First-principles data

A gadolinium-on-lanthanum substitution (Gd_La) in MnLaSi2 (Cmcm) (biaxial ε_∥ = -1% on (010), doping level 1/8) was studied in SevenNet-0 (machine-learned potential), where its ΔE_sub equals -0.11 eV.

Within MACE-MPA-0 (machine-learned potential), a silicon-on-arsenic substitution (Si_As) (site 1 of 2) in TiP-type zirconium monoarsenide (1 out of 16) is found to have a ΔE_sub of 0.69 eV.